DFT results

formula & symmetry & case & functional & remark & result & experiment \\
\hline
the gas-phase dissociative electron attachment e⁻ + Mo(CO)3(PF3) → Mo(CO)2(PF3)⁻ + CO & - & - & ωB97M-V//ωB97X-D3(BJ) & not checked against measurements & thermochemical threshold energy at 0 K 0.18 eV & - \\
a 5-atom Al cluster on bare GaAs(110) & - & lowest form found, unreacted with the surface & rev-vdW-DF2 & the same calculation in r2SCAN+rVV10 missed its lab check; the program warned about an electronic state; the flat form isn't level & binding energy per atom against isolated adatoms (positive if bound) 0.60 eV; energy per atom relative to the bulk metal 0.59 eV; binding energy per atom against free atoms (positive if bound) 2.76 eV; energy to split into adsorbed clusters of 3 and 2 atoms 1.15 eV & - \\
clean (111) surface of copper & - & SiH2I2 adsorbed on a full inhibitor layer of aniline (bound by aniline → C6H6N* + ½ H2; 5.4 per nm²), slab cell with a surface area of 1.48 nm² & optB88-vdW//r²SCAN+rVV10 & not checked against measurements & molecular adsorption energy (negative if bound) -0.44 eV & - \\
Si2 W1(211) surface & #139 & outer planes as cut: W/Si/Si/W at depths of 0.0/0.5/0.9/1.4 Å, axes: 3.2 × 3.2 × 7.9 Å & r²SCAN+rVV10//rev-vdW-DF2 & not checked against measurements & work function 3.9 eV & Si2 W1 (I4/mmm): work function = 4.7 eV (300 K) \\
Ga1 In1 O4 Zn1 & #10 & complex formed by an Al-for-Zn substitution and an O-site vacancy, cation-ordered structure, O site coordinated by 2 Ga + 2 Zn, average distance 2.03 Å, total magnetic moment 1 μB for q = +2 and 0 μB for q = +1, metastable configuration for q = +2 & DD-r²SCAN + one-dimensional multiphonon theory with HSE06 coupling & one charge is never the lowest (negative U); the pair isn't bound at some charges; near or past the s-wave limit, so it only shows fast capture; such values missed their lab check badly, and real capture can be far faster & direct multiphonon capture cross-section at 300 K (electron capture at charge +2) 3.3e-13 cm² & - \\
Al1 N2 Ti1 & #141 & H interstitial, P_H$_2$ = 1 bar, solid solution only, compounds not considered & r²SCAN+rVV10 on rescaled r²SCAN geometries & not checked against measurements & log10 of the solubility in H atoms per host atom (100 °C) -38.9; log10 of the solubility in H atoms per host atom (400 °C) -23.1; log10 of the solubility in H atoms per host atom (800 °C) -15.8 & - \\
amorphous phase of In-Ga-Zn-O with 1:1:2 cation stoichiometry & - & Ga atom (neighbours O at 1.81, 1.85 and 1.85 Å; nearest metal Ga at 3.06 Å; 1.88 Å from the defect) with the most spin in its sphere at an O vacancy (charge +1; the missing O was bonded to 2 Ga and 1 Zn; nearest metals Ga at 1.9 Å, Zn at 2.6 Å, Ga at 2.9 Å, Zn at 3.1 Å and Zn at 3.2 Å) & r2SCAN & a learned potential made the glass; this form is never the stable one in HSE06 & net s spin on the atom (in its PAW sphere) 0.105 electrons; net p spin on the atom (in its PAW sphere) 0.111 electrons; net d spin on the atom (in its PAW sphere) 0.005 electrons & - \\
amorphous In-Zn mixed oxide with a molar In-to-Zn ratio of 1:3 & - & In atom (bonded to 6 O; 2.28 Å from the defect) at an O vacancy holding one H (charge -1; as H on metal; the missing O was bonded to 2 In and 2 Zn; nearest metals Zn at 1.8 Å, In at 2.0 Å, In at 2.3 Å, Zn at 2.4 Å and Zn at 3.3 Å) & LAK on r²SCAN geometries & such values missed their lab check, which had only other elements; a learned potential made the glass; it may ionize in a larger cell; metals trap two of the electrons, and in HSE06 such forms are almost never as stable as charge +1 & quadrupole coupling C_Q of ¹¹⁵In 209 MHz & - \\
(001)-oriented anatase TiO$_2$ after surface hydroxylation (4.7 × 10¹⁴ terminal OH groups/cm²) & - & C atom (bonded to H, O and 2 C) of intact adsorbed iPrOH, at a coverage of 0.78/nm² & HSE06 ΔSCF on r²SCAN+rVV10 geometries & the real surface's full reconstruction is left out & core-level C 1s binding energy (from the vacuum level of the adsorbate-free surface, calibrated to one measured line) 292.23 eV & - \\
amorphous In-Ga-Zn oxide (In:Ga:Zn = 1:2:1) & - & O atom (bonded to 2 Ga and 1 Zn; to 3 Ga without the defect; 2.30 Å from the defect) at an O vacancy (charge +2; the missing O was bonded to 3 Ga; nearest metals Ga at 2.0 Å, Ga at 2.1 Å, Ga at 2.2 Å, Zn at 2.7 Å and Zn at 3.1 Å) & r2SCAN & not checked against measurements; a learned potential made the glass; without the cell's charged background, about 0.2 eV higher per unit of positive charge; with the core hole its sign may differ & initial-state O 1s binding-energy shift (relative to its element's mean in the defect-free film) 0.09 eV; initial-state O 1s binding-energy shift (relative to the same atom without the defect) 0.12 eV & - \\
Mo1 Si2 & #139 & chemical (antisite) disorder, long-range order parameter S = 0.50, with 1 fully ordered and 0 fully disordered & r²SCAN on PBEsol geometries & run without spin, though such a defect may be magnetic; the lattice partly rebuilt itself on relaxing; a cell changed shape, which a film might not allow & density of states at the Fermi level 0.34 states/(eV atom); energy above the perfect crystal 0.456 eV/atom & - \\
gas-phase reaction BH2Br → BH + HBr & - & - & ωB97M(2)//PBE0-D3(BJ) & not checked against measurements & reaction enthalpy at 298 K 435.3 kJ/mol & - \\